formula; space group; method; result
NaLi3Ge2; P6_3/mmc; r2SCAN meta-GGA; atomic volume 18.9 Å^3/atom
KMnSb; Cmcm; r2SCAN+rVV10; "electron density-of-states effective mass 2.50 mₑ; lightest principal electron mass 1.13 mₑ; largest principal value of the conduction-band effective mass tensor 2.29 mₑ; interband spacing to the next-higher band at the electron band edge 0.61 eV; density of states effective mass of holes m_dh 2.16 mₑ; m_h* along the lightest direction 0.21 mₑ"